| crystal | space group | theory | remark | alloy formation enthalpy from the Fm-3m parent compounds CeCd<sub>3</sub> and YCd<sub>3</sub> [meV/atom] |
|---|---|---|---|---|
| Cd<sub>9</sub>Ce<sub>2</sub>Y | Immm, no. 71 | DFT (LDA) | doubtful: it includes the strain energy of another functional's geometry | 5.647 |